crystal, symmetry, system, method, result
KNbO3, "Pm-3m, cubic", -0.8% uniaxial strain along [111], rev-vdW-DF2, "energy relative to the unstrained cell 0.627 meV/atom; uniaxial stress, positive in tension -1.929 GPa"
CdI2, -, "sheet, +0.8% biaxial strain in its plane", PBEsol, "energy relative to the unstrained cell 0.692 meV/atom; mean in-plane stress, positive in tension 0.283 N/m"